Simulation summary

compound	symmetry	system	functional	remark	result
monoclinic BaSeO₃ (barium selenite)	No. 11	-	r2SCAN+rVV10	-	bulk modulus B0 55 GPa
tetragonal Fe₂CoAl	No. 129	-	r2SCAN	-	ρ 6.98 g/cm^3; energy above the convex hull of competing phases 32 meV/atom; cohesive energy Ec 4.67 eV atom⁻¹; DOS at EF 0.44 per eV per atom
tetragonal Ti₄Fe	No. 87	-	r2SCAN+rVV10	-	ρ 5.34 g/cm^3; energy above the convex hull of competing phases 45 meV/atom; cohesive energy Ec 4.97 eV atom⁻¹; DOS at EF 1.12 per eV per atom
Ca2MnSnO6	P21/c	-	r2SCAN+U	-	cell volume per atom 11.3 A^3/atom
calcium metagermanate wollastonite	No. 2	wavelength: 248, thickness: 2000, diameter: 50, bias: 3, gap: HSE06, bands: semilocal	a photodiode's simulation (drift-diffusion, with HSE06's gap and AMSET on r2SCAN's bands)	for evenly absorbed light, since the calculation absorbs none	PD bandwidth 0.15 GHz; J_sat 26.2 A/cm²
Bi2WO6	C2/m	-	HSE06	-	calculated direct band gap 3.33 eV
BiSbSeBr	R-3m	-	r2SCAN+rVV10	-	ρ 6.26 g/cm^3; energy above the convex hull of competing phases 24 meV/atom; cohesive energy Ec 2.83 eV atom⁻¹
tetragonal Hf₃Ir	No. 121	(101) surface	r2SCAN	-	E_surf 1.98 J m⁻²
triclinic NiV₄(PO₄)₆	No. 2	-	r2SCAN+U	-	highest magnetic moment on any atom 1.73 μ_B; net magnetization 0.00 T; energy of the lowest non-ferromagnetic order relative to the ferromagnetic state -4 meV per magnetic atom
orthorhombic Sr₂Al₆O₁₁	No. 58	temperature: 300	Boltzmann equation in PET-MAD, on a structure that the potential relaxed and DFT didn't	-	MLIP-BTE ⟨κ_lat⟩ at room temperature 3.00 W/(m K); lattice thermal conductivity along the most conductive direction at room temperature from the Boltzmann transport equation with a machine-learned potential 3.50 W/(m K); Boltzmann-transport lattice thermal conductivity κl along the poorest-conducting direction at room temperature from a machine-learned force field 2.40 W/(m K); ratio of κL along the most conductive direction to that along the least conductive at room temperature (Boltzmann transport, ML interatomic potential) 1.46; average isotopically pure lattice thermal conductivity at room temperature (BTE, machine-learning potential) 3.01 W/(m K); average phonon linewidth-to-frequency ratio at room temperature from the Boltzmann transport equation with a machine-learned interatomic potential 1.85 %
hexagonal Ti₅ZnGa₃	No. 193	-	r2SCAN	-	vF (rms) 1.91 10⁵ m/s; unscreened plasma frequency along a 1.35 eV; ωp (E ∥ b) 1.35 eV; plasma energy along the c direction 2.84 eV
stannite Cu₂HgSnTe₄	-	-	r2SCAN	-	shear modulus G 21 GPa; E-modulus 54 GPa
wurtz-stannite Ag₂CdGeS₄	-	(010) surface	r2SCAN+rVV10	-	valence band maximum below the vacuum level 5.72 eV
orthorhombic Zn₂VN₃	No. 36	-	r2SCAN+rVV10	-	shear modulus G 66 GPa; E-modulus 176 GPa
MgZn2As2	P-3m1	temperature: 300, mass of: Mg, mass: 40.1	Boltzmann equation in r2SCAN+rVV10, with Mg's mass set to 40.1	-	share of κ_lat due to interband phonon tunnelling at room temperature (r2SCAN, Boltzmann equation, mass substitution on one element) 9.42 %; r2SCAN BTE 4ph share of heat-carrying phonon scattering at room temperature with mass substitution on one element 11.1 %; phonon mean free path at 50% cumulative lattice thermal conductivity at room temperature (BTE, r2SCAN, one element's mass changed) 14.9 nm; κph,a (300 K, r2SCAN BTE, modified mass for one atomic species) 2.92 W/(m K); b-direction κph at room temperature from the Peierls–Boltzmann equation at the r²SCAN level, with one element assigned a different atomic mass 2.92 W/(m K); c-axis lattice thermal conductivity at room temperature from the Boltzmann transport equation in r2SCAN with the atomic mass of one element altered 2.07 W/(m K)
orthorhombic BaYCuS₃	No. 63	(130) surface	r2SCAN+rVV10	-	E_surf 0.65 J m⁻²